Simulation summary

Task: estimate the PBEsol result for TaNb2W4Mo (space group No. 166).
Answer: atomic volume 16.2 Å3/atom

Task: estimate the HSE06+D3 result for C2H12F6N6Ti (space group No. 12) (+2.4% (001) biaxial strain).
Answer: atomic volume 9.8 Å3/atom

Q: What does r2SCAN give for Ba3Mn2O7 (space group No. 44)?
A: The atomic volume is 13.7 Å3/atom.

Task: estimate the PBEsol result for NiV2MoO6 (space group No. 146) (remark: not the ground state).
Answer: atomic volume 9.6 Å3/atom